{"compound": "RaPb3F8", "space_group": "I4/mmm", "method": "r²SCAN", "conduction-band density-of-states effective mass [m_e]": 1.7, "effective density of states in the conduction band at room temperature [cm^-3]": 5.8e+19, "CB1–CB2 separation [eV]": 0.67, "hole effective mass [m_e]": 5.8, "hole DOS effective mass [m_e]": 16, "effective density of states in the valence band at room temperature [cm^-3]": 1.7e+21}
{"compound": "AgZnVO4", "space_group": "I-4", "method": "r²SCAN", "conduction-band density-of-states effective mass [m_e]": 1.6, "effective density of states in the conduction band at room temperature [cm^-3]": 5.2e+19, "CB1–CB2 separation [eV]": 0.65, "hole effective mass [m_e]": 7.7, "hole DOS effective mass [m_e]": 27, "effective density of states in the valence band at room temperature [cm^-3]": 3.5e+21}